Simulation summary

Compound  Space group  Functional  Mean distance from the Pt site to its 14 nearest neighbours [Å]
PtRhCo₂  P2/m  PBEsol  2.787
W₃Pt₂Si₄  C2/m  r2SCAN  2.876